Simulation summary

When a (11-20) slab of Ta2Nb2CN3 [#164] (4.6-Å-thick slab) is calculated with r2SCAN meta-GGA, the average nearest-neighbour interatomic distance is 2.094 Å, the film thickness (nucleus to nucleus) is 3.181 Å and the minimum distance between any two atoms is 2.049 Å.